DFT results

formula & symmetry & functional & longitudinal wave velocity of the polycrystalline aggregate [km s⁻¹] & S-wave velocity of the polycrystalline material [km s⁻¹] & θD from the mean sound velocity [K] \\
\hline
orthorhombic ordered In0.25Al0.75As0.25Sb0.75 & Amm2 & PBEsol & 4.481 & 2.480 & 267.9 \\
NaSr2InI4Br2 & P1 & PBEsol & 2.379 & 1.057 & 103.2 \\
monoclinic InGaAlSb3 & Cm & MACE-MPA-0 (machine-learned potential) & 3.905 & 2.108 & 221.1 \\
monoclinic Mg3Zn3SSe2Te3 & Pm & PBEsol & 4.093 & 2.042 & 228.6 \\
cubic Fr2AgInCl6 & Fm-3m & PET-MAD-S 1.6 (machine-learned potential) & 3.266 & 1.797 & 193.8 \\
orthorhombic ordered ZnSe0.4S0.4Te0.2 & Imm2 & PBEsol & 4.552 & 2.414 & 286.6 \\
cubic HfPdCuIn & F-43m & PET-OMAD-S (machine-learned potential) & 4.091 & 1.908 & 251.0 \\
cubic CuSn2 & Fm-3m & PBEsol & 3.446 & 1.273 & 154.3 \\
K2PdH6 & Fm-3m & PET-OMAD-S (machine-learned potential) & 3.445 & 1.951 & 263.9 \\
La6Ge2SeS3 & C2 & PBEsol & 4.637 & 2.622 & 290.4 \\
orthorhombic TiAgGa & Amm2 & PBEsol & 5.183 & 2.800 & 369.5 \\
monoclinic PtRhCu10 & C2/m & PBEsol & 4.927 & 2.309 & 339.1 \\
monoclinic In2AlGa3As4Sb2 & Cm & MACE-MPA-0 (machine-learned potential) & 3.983 & 2.133 & 234.1 \\
monoclinic Y6Ge3SeS2 & C2/m & PBEsol & 5.005 & 2.842 & 330.6 \\
Pd4Ag4AlGa & Cmmm & PBEsol & 4.564 & 2.229 & 301.2 \\
orthorhombic V6CuAg3 & Amm2 & PBEsol & 5.323 & 2.517 & 350.2 \\
LaIrPt & Imma & PBEsol & 4.251 & 2.181 & 273.1 \\
tetragonal Ba2Sr4ZrO8 & I4/mmm & PBEsol & 5.491 & 3.123 & 392.7 \\
trigonal Sn5PbTe6 & P-31m & HSE06 & 3.240 & 1.792 & 185.1 \\
orthorhombic ordered Sr0.5Ca0.5Ir2Ge2 & Cmmm & PBEsol & 4.517 & 2.608 & 328.2 \\
monoclinic Ca4Cu3AuGa2 & Cm & PBEsol & 4.193 & 2.260 & 274.0 \\
monoclinic Al3Ga2NPAs3 & Cm & GFN1-xTB (tight binding) & 5.202 & 2.841 & 347.9 \\
cubic MgHfIrAl & F-43m & PET-OMAD-S (machine-learned potential) & 4.443 & 2.159 & 285.2 \\
cubic FeNi3S4 & P-43m & MACE-MPA-0 (machine-learned potential) & 4.435 & 2.249 & 294.6 \\
Mg2La2Ag2SiGe3 & C2 & PBEsol & 4.445 & 2.373 & 287.9 \\
Ti3NbN4 & Pm-3m & PET-OMAD-S (machine-learned potential) & 8.809 & 5.053 & 785.9 \\
orthorhombic La2Zn2Sn & Immm & PBEsol & 3.638 & 1.862 & 213.9 \\
cubic CaMgIn2 & Fm-3m & LDA & 3.791 & 2.020 & 234.7 \\
monoclinic ordered Al1.5Ga0.5PBi & C2 & PBEsol & 4.518 & 2.530 & 285.4 \\
monoclinic ordered Sn0.5Ge0.5S2 & Pc & PBEsol & 3.028 & 1.813 & 203.8 \\
La2CaNi2 & Cmmm & PBEsol & 3.311 & 1.628 & 185.1 \\
cubic MgYInCu & F-43m & PET-OMat-S (machine-learned potential) & 4.069 & 2.071 & 249.4 \\